First-principles data

| Crystal | Space group | System | measured | Method | Remark | Result |
|---|---|---|---|---|---|---|
| (121) Fe₄Zr₃Si₄ surface | Immm | - | - | r2SCAN | - | adsorption energy E_ads of O at the r2SCAN level -1.93 eV; adsorption energy E_ads of N at the r2SCAN level -1.40 eV; difference in adsorption energies (N minus O) at the r²SCAN level 0.531 eV |
| ordered In₀.₁₂₅Ga₀.₈₇₅As | F4̄3m | Ag interstitial defect | - | a hydrogen-like model (on r2SCAN's band mass) | a hydrogen-like estimate | E_C − E_D 0.00 eV; deepest defect level measured from the nearest band edge 0.00 eV |
| Mg4Ag3Al | Im-3m | (111) surface | - | r2SCAN | - | surface energy 1.02 J m⁻² |
| michenerite (PdBiTe) | - | - | density = 10 g/cm³ (michenerite, X-ray density, approximate) | r2SCAN+rVV10 | - | ρ_calc 9.81 g/cm3; ΔE vs. competing phases -38 meV/atom; E_coh per atom 3.50 eV/atom; electronic density of states at the Fermi level N(E_F) 0.46 per eV per atom |
| quaternary Heusler AlCoFeTi | - | - | - | r2SCAN+rVV10 | - | bulk modulus K 211 GPa |
| ordered Ga₀.₅Al₀.₅N | P3m1 | - | - | derived from HSE06, and from the study of doping limits (r2SCAN, against HSE06's band edges) | - | Fermi energy range ΔE_F between the two doping limits 4.38 eV |
| (100) GaZn₂O₂N surface | Cmc2₁ | - | - | r2SCAN+rVV10 | - | electron affinity E_ea calculated with a semilocal XC functional 4.34 eV; semilocal ionization energy 5.87 eV |
| Hf₇Ba₁₆GeO₃₂ | P4/mmm | - | - | r2SCAN | - | bulk modulus K 117 GPa |